When Mn2Hf2ZrS8 (C2, no. 5) is calculated with HSE06, the Zr–neighbour distance averaged over the 6 closest atoms is 2.560 Å and the Hf–neighbour distance averaged over the 6 closest atoms is 2.534 Å.

When Hf2ZrCo4Si4 (Immm, no. 71) is calculated with r2SCAN, the Zr–neighbour distance averaged over the 6 closest atoms is 2.717 Å.

We ran r2SCAN on Ba3HfZrO7 (Cmcm, no. 63) and found that its Zr–neighbour distance averaged over the 6 closest atoms is 2.106 Å.

When Hf2ZrTiO8 (Imm2, no. 44) is calculated with PBEsol, the Zr–neighbour distance averaged over the 6 closest atoms is 2.088 Å.